Calculated properties

| Formula | Symmetry | System | Method | Density of states N(E) averaged over approximately E$_F$ ± 0.4 eV [states/eV per atom] |
|---|---|---|---|---|
| Al2 Au4 Ca1 Sc1 | R$\bar{3}$m | V$_\text{Ca}^{×}$ center, 32-atom cell | HSE | 0.376 |
| Au2 Ba1 Ga2 | I4/mmm | V$_\text{Ga}^{×}$ center, 25-atom cell | r²SCAN+SOC | 0.508 |